DFT results

formula	space group	functional	remark	band gap pressure coefficient [meV/GPa]	calculated dE_g/d ln V [eV]	calculated dE_g^dir/d ln V [eV]	B [GPa]
Lu2O2(O2)	C2/m	r2SCAN	-	10.7	-1.86	-1.79	173
SmB6O8[B(OH)3](OH)5	P-1	r2SCAN+rVV10	4f levels left out	133	-4.55	-4.58	34.2